First-principles data

Calculations on P4₂/mnm TaO₂(100)/F4̄3m ZnSe(110) with r2SCAN+rVV10 with HSE06 band edges (remark: this method failed a lab check: a barrier's change between two metals on one substrate) yield an n-type barrier height of 0.930 eV and a p-type barrier height of 1.41 eV.